Simulation summary

- MgZn2S3 [R3m]: HSE06 calculated direct gap Eg,dir 3.677 eV
- tetragonal Cs2KRbSe2 (cesium potassium rubidium selenide) [P-4m2, tetragonal]: HSE06 calculated VBM–CBM gap 2.6 eV
- berndtite (SnS2) [P-3m1, trigonal], +0.8% [11-20] uniaxial strain: r²SCAN+D3(BJ) average Poisson strain -0.214 %
- tetragonal RhAl intermetallic [P4/mmm, tetragonal]: MACE-MPA-0 (machine-learned potential) average volume per atom 14 Å³/atom
- cubic WIr7 intermetallic [Fm-3m, cubic]: SevenNet-0 (machine-learned potential) formation energy from the elements -0.1 eV per atom
- K2Li3I5 [C2/m], +5.4% shear strain between [001] and [010]: PBEsol calculated direct gap Eg,dir 3.847 eV
- tetragonal Hf4GaPbAs6 (hafnium gallium lead arsenide) [I-42m, tetragonal]: HSE06 formation energy from the elements -0.7 eV per atom
- orthorhombic ZnCu2SiS2Se2 [Fmm2, orthorhombic]: LDA average volume per atom 19 Å³/atom
- rhombohedral Ga4PAs2Sb [R3m, rhombohedral]: PBEsol GH 37.19 GPa, polycrystalline Young's modulus (Hill) 93.92 GPa, stiffness matrix element C11 119.0 GPa, stiffness matrix element C12 44.71 GPa, stiffness matrix element C13 32.81 GPa, stiffness matrix element C33 134.7 GPa
- monoclinic Tl2TiBr6 (thallium titanium bromide) [C2/m, monoclinic]: PBEsol average volume per atom 29 Å³/atom
- cubic ZrPdNiSn intermetallic [F-43m, cubic]: PBEsol formation energy from the elements -0.6 eV per atom
- trigonal Ga3AlSrBaO8 [P3, trigonal]: rMS-RPBEl (remark: doubtful: the cell and its end members may not have kept one structure) excess enthalpy over a mechanical mixture of P-31m BaSrAl4O8 and P-31m BaSrGa4O8 1.697 meV atom⁻¹
- hexagonal close-packed Zr: r²SCAN near-Fermi-level density of states (DOS, window half-width ≈ 0.2 eV) 0.890 states/eV per atom, average Fermi velocity 3.377 10⁵ m/s, orientationally averaged unscreened plasma frequency 4.035 eV, ωp (basal plane) 3.895 eV, ħω_p,c 4.301 eV, ρ0λ averaged over transport directions 14.70 10⁻¹⁶ Ω m²
- Si3C [P3m1]: r²SCAN average volume per atom 15 Å³/atom
- trigonal MgScCuP2 (magnesium scandium copper phosphide) [P3m1, trigonal]: PET-MAD-S 1.6 (machine-learned potential) (remark: without LO-TO splitting) maximum zone-center phonon frequency (no LO-TO splitting) 358 cm⁻¹
- tetragonal AgCuIn intermetallic [I4mm, tetragonal]: WC formation energy from the elements 0.1 eV per atom
- tetragonal Ag2Au2ZrScMg2 [P-4m2, tetragonal]: PET-OMat-S (machine-learned potential) B0 90 GPa
- Co2PdNi2 [C2/m]: r²SCAN B0 199 GPa
- cubic spinel Ge3N4, +2% [001] uniaxial strain, lateral dimensions fixed: PET-OMAD-S (machine-learned potential) frequency of the lowest Γ-point optical mode (negative values denote imaginary frequencies) 141.1 cm⁻¹
- monoclinic MgHgS2 (magnesium mercury sulfide) [Cm, monoclinic]: PBEsol mh* (harmonic average over directions) 1.145 m_e, GH 21.63 GPa, polycrystalline Young's modulus (Hill) 57.52 GPa, Poisson's ratio νH in the Hill approximation 0.330, polycrystalline longitudinal sound velocity 3.922 km/s
- tetragonal V8Au intermetallic [I4/mmm, tetragonal], (001) in-plane biaxial strain of -1%: PBEsol (remark: without LO-TO splitting) maximum zone-center phonon frequency (no LO-TO splitting) 346 cm⁻¹
- Ga6NP5 [Pmm2]: GW (G0W0 from r²SCAN) calculated VBM–CBM gap 1.0 eV
- tetragonal KNa3Pt2H4 (potassium sodium platinum hydride) [P-4m2, tetragonal]: PET-OMAD-S (machine-learned potential) formation energy from the elements -0.2 eV per atom
- Y2Pt2Sn [Immm]: HSE06 formation energy from the elements -1.3 eV per atom